| crystal | symmetry | theory | remark | E_mix (ref. Pd2AuZn and Pt2AuZn, both P4/mmm) [meV atom⁻¹] |
|---|---|---|---|---|
| tetragonal PdPt3Au2Zn2 | I4mm | r2SCAN+SOC | doubtful: it includes the strain energy of another functional's geometry | -0.159 |